Simulation summary

When Na2MnSiO5 [P4/nmm] is calculated with PBE+U, the magnetic moment is 0.00 μB per atom. We ran PBEsol on Ga3InY2N6 [#157] (ε_biax = -3% in the (0001) plane) and found that its energy relative to the unstrained cell is 17.71 meV/atom and its mean in-plane stress, positive in tension is -6.918 GPa. When WHf [#166] is calculated with PBEsol, the formation energy is 0.43 eV per atom. We ran PET-OMAD-S (machine-learned potential) on Hf5CN4 [#166] and found that its bulk modulus is 258 GPa. When ZnSiO3 [#8] (ε_biax = -1% in the (001) plane) is calculated with PBEsol (remark: doubtful), the hole mass (harmonic mean over directions) is 1.444 m_e. When ReTiS3Te [#156] is calculated with LDA, the density of states within about 0.2 eV of the Fermi level is 0.827 states/eV per atom. When M'-type TaLuO4 ([010] axis strained uniaxially by -1%) is calculated with PBE, the hole mass (harmonic mean over directions) is 1.873 m_e. When PdHf [#63] is calculated with PET-OMAD-S (machine-learned potential), the lowest optical phonon at the zone centre (negative if imaginary) is 90.35 cm⁻¹.